First-principles data

Crystal & Symmetry & System & Functional & Remark & γ_surf [J/m²] \\
\hline
InPdSr (10-10) & #189 & 6.5 Å film & GAM & doubtful: it includes the strain energy of another functional's geometry & 0.58 \\
LaIr2In2 & I4/mmm & (100) surface, 8.6 Å film & BEEF-vdW & doubtful: it includes the strain energy of another functional's geometry & 0.99 \\
InIrZrMg (110) & #216 & 9.3 Å film & LDA & doubtful: it includes the strain energy of another functional's geometry & 1.90 \\
SrMg2F6 & P-31m & (11-20) surface, 7.9 Å film & r2SCAN & doubtful: it includes the strain energy of another functional's geometry & 0.79 \\
PtMnGe (11-20) & #187 & 4.2 Å film & PBEsol & - & 1.45 \\
Ga2Ni3Mn (10-10) & #164 & 3.5 Å film & PBEsol+SOC & - & 1.96 \\
LiO2 (lithium superoxide) & #61 & (001) face, 11.0 Å film & LDA & doubtful: it includes the strain energy of another functional's geometry & 0.48 \\
CoCu2Al3 & P3m1 & (11-20) surface, 4.1 Å film & r2SCAN & - & 1.51 \\
Ti6CO2 & Pnnm & (001) surface, 8.9 Å film & r²SCAN+D3(BJ)-ATM & doubtful: it includes the strain energy of another functional's geometry & 2.32 \\
Ti2Ge (001) & #129 & 14.2 Å film & HSE06 & doubtful: it includes the strain energy of another functional's geometry & 1.56 \\
L12 NiFe3 (111) & - & 6.0 Å film & EAM (force field) & - & 1.62 \\
α-B & R-3m & (10-11) surface, 8.0 Å film & PBEsol & - & 2.54 \\
PbCdEu (11-20) & #186 & 7.5 Å film & r2SCAN & doubtful: it includes the strain energy of another functional's geometry & 0.74 \\
SnNiY (10-10) & #189 & 12.5 Å film & r²SCAN+rVV10 & doubtful: it includes the strain energy of another functional's geometry & 1.68 \\
Pt3AgCu8 & C2/m & (001) surface, 6.4 Å film & PBEsol & doubtful: the cells may differ in a second way, such as a distortion that only some of them made, so their differences needn't come from the stated change & 1.77 \\
α-gallium dibromide (001) & - & 10.0 Å film & SOGGA & doubtful: it includes the strain energy of another functional's geometry & 0.03 \\
α-Cu4Ti (100) & - & 11.6 Å film & EAM (force field) & - & 1.77 \\
Ni5Co4 (100) & #139 & 14.7 Å film & MEAM (force field) & - & 2.00 \\
CaAlSi & I41md & (100) surface, 6.3 Å film & LDA & doubtful: it includes the strain energy of another functional's geometry & 1.11 \\
ScAgTe2 & P-421m & (001) surface, 13.7 Å film & HISS+SOC & doubtful: it includes the strain energy of another functional's geometry & 0.34 \\
Hf2CrN3 & I4/mmm & (001) surface, 13.1 Å film & r2SCAN & - & 1.12 \\
Hg2SiS4 & I-42m & (101) surface, 15.1 Å film & LDA & doubtful: it includes the strain energy of another functional's geometry & 0.23 \\
TaWSi4 & P4/mmm & (110) surface, 9.1 Å film & MS0 & doubtful: it includes the strain energy of another functional's geometry & 2.46 \\
Nb7Ta2 (010) & #12 & 4.6 Å film & r2SCAN & - & 2.31 \\
CdKRbO2 (110) & #107 & 8.5 Å film & HSE06 & - & 0.14 \\
SnAlS2 (11-20) & #166 & 6.9 Å film & HISS & doubtful: it includes the strain energy of another functional's geometry & 0.31 \\
KCs2I3 (11-20) & #164 & 5.2 Å film & PBEsol & - & 0.14 \\
PtCo2Fe3 (10-10) & #164 & 7.0 Å film & PBEsol & - & 2.31 \\
UPdSn & P63/mmc & (10-10) surface, 4.3 Å film & PBEsol & - & 1.40 \\
CoTiAs (010) & #62 & 7.3 Å film & HSE06 & doubtful: it includes the strain energy of another functional's geometry & 2.35 \\
L12 AgCu3 & Pm-3m & (111) surface, 4.3 Å film & LDA (VWN) & doubtful: it includes the strain energy of another functional's geometry & 1.56 \\
Cd2HgO3 & Imm2 & (010) surface, 16.2 Å film & PBEsol & - & 0.77 \\